DFT results

Compound & System & Theory & Remark & ¹⁷O quadrupole coupling constant (C_Q) [MHz] & Asymmetry parameter η of the electric field gradient tensor \\
\hline
InGaZnO₄ in a low-density amorphous state at 4.75 g/cm³ & O atom (bonded to 1 In and 2 Zn at 1.86 to 2.03 Å), melt-quench model no. 4, without defects & r2SCAN meta-GGA & such values missed their lab check; a learned potential made the glass & 5.25 & 0.74 \\